Simulation summary

## HfPdNiGa (space group No. 216)
HLE17 results
mean density of states in a window of roughly ±0.2 eV centred on E_F: 0.678 states/eV per atom
mean carrier speed at the Fermi energy: 3.783 10⁵ m/s

## GaAlAs2 (space group P21/m), on the lattice of GaAlP2
r2SCANh results
theoretical min. direct gap: 0.882 eV

## Ba2Cu2STeSe (space group No. 8)
PET-MAD-S 1.6 (machine-learned potential) results
remark: without LO-TO splitting
highest-frequency Γ mode without LO–TO splitting: 264 1/cm

## K2Li4BiAs (space group Pmm2)
DFT (r2SCAN) results
heat of formation: -0.65 eV atom⁻¹

## zinc-blende GaSb (space group F-43m)
M06-SX results
volume per atom: 28.5 Å³/atom

## Y3Ir2Pd (space group No. 123)
hybrid DFT (HSE06) results
theoretical energy band gap: 0.00 eV

## KRb2YI6 (space group No. 148)
hybrid DFT (HSE06) results
heat of formation: -1.73 eV atom⁻¹

## Sc2TiSe4 (space group No. 65)
PET-OMat-S (machine-learned potential) results
Voigt–Reuss–Hill shear modulus: 38.94 GPa
modulus of elasticity (Hill average): 96.50 GPa
polycrystalline Poisson's ratio ν (Hill average): 0.239
longitudinal wave speed c_L in a polycrystal: 4.852 km/s
S-wave velocity of the polycrystalline material: 2.841 km/s
Debye temperature derived from elastic moduli: 333.2 K